Computed values

## clean copper (111) surface, reaction Hf(OiPr)4 → Hf(OiPr)3* + OiPr* (Hf(OiPr)4 = tetraisopropoxohafnium), cell footprint 1.48 nm², gas pressure set to 10 Pa
transition-state theory on r2SCAN+rVV10 results
remark: this method missed its lab check on sticking probabilities
log10(A / s⁻¹) for the reaction from the adsorbed state at 250 °C: 11.8
log10 of the surface reaction rate constant relative to the adsorbed state, k in s⁻¹, T = 250 °C: 6.6